Calculated properties

Au₆AgIn₃ (space group P2₁/m) was studied in TM (remark: doubtful: it includes the strain energy of another functional's geometry), where its formation energy equals -0.1 eV/atom.
Within LDA, Sn₃PbSSe₂Te (space group I4/mmm) (remark: doubtful: it includes the strain energy of another functional's geometry) is found to have a formation energy of -0.5 eV/atom.
Within LDA, YScTe₄ (space group C2/c) (remark: doubtful: it includes the strain energy of another functional's geometry) is found to have a formation energy of -1.1 eV/atom.
A sheet of ZnBi2F12 (space group P-1) (1 layer) was studied in rVV10, where its formation energy equals -2.0 eV/atom.
Ga₅PNAs₂Sb (space group Cm) was studied in PET-OMAD-S (machine-learned potential), where its formation energy equals -0.2 eV/atom.
Co₄Rh₂Ni₅ (space group P1) was studied in MACE-MPA-0 (machine-learned potential), where its formation energy equals 0.0 eV/atom.
SrRuSn3 (space group I4mm) was studied in r2SCAN+SOC, where its formation energy equals -0.4 eV/atom.
Within PBEsol, K₂OsRuO₆ (space group R-3m) (remark: doubtful) is found to have a formation energy of -1.3 eV/atom.